First-principles data

formula  space group  case  theory  partial charge on zirconium from Bader analysis [e]  atomic magnetic moment of zirconium [μ_B]  defect relaxation volume [Å³]  minimum Zr-Ru distance [Å]  minimum Zr-Al distance [Å]
ruthenium aluminide  Pm-3m, No. 221  Zr at the Al position (Zr_Al)  r2SCAN meta-GGA  1.59  0  8.7  2.66  3.00